Calculated properties

With linear response in PBEsol, we obtain for titanium monoaluminide (TiAl) (Cmcm, #63) an electron-phonon mass enhancement parameter λ of 0.56. Calculations on Ba3Pd2 (R3m) with linear response in PBEsol yield an electron-phonon mass enhancement parameter λ of 0.14. With linear response in PBEsol, we obtain for ZrAu2Cd (Fm-3m) an electron-phonon mass enhancement parameter λ of 0.51. Calculations on NbW<sub>2</sub>B<sub>4</sub> (Immm, #71) with linear response in PBEsol yield an electron-phonon mass enhancement parameter λ of 0.56. Calculations on CuCdSb (F-43m) with linear response in PBEsol yield an electron-phonon mass enhancement parameter λ of 0.33. With linear response in PBEsol, we obtain for Ta<sub>2</sub>V<sub>3</sub>Os (R-3m, #166) an electron-phonon mass enhancement parameter λ of 0.38. With linear response in PBEsol, we obtain for Li<sub>2</sub>GeSi (P4/mmm, #123) an electron-phonon mass enhancement parameter λ of 0.61. Calculations on RaPdHgIn<sub>2</sub> (I4mm, #107) with linear response in PBEsol yield an electron-phonon mass enhancement parameter λ of 0.65.